According to r2SCAN, GdErO2Se (P3m1) has a mean electron mass of 0.89 electron masses. At the r2SCAN level, Ca₃In₂(SeO₃)₆ (R-3c) shows a mean electron mass of 1.40 electron masses. At the r2SCAN+U level, SrMoF₆ (R-3) shows a mean electron mass of 33.00 electron masses. At the r2SCAN level, type-II clathrate Si (Fd-3m) shows a mean electron mass of 0.86 electron masses. Experimentally, Si (phase not stated) has an electron mass of 0.19 m_e (light electrons (smaller of two masses)).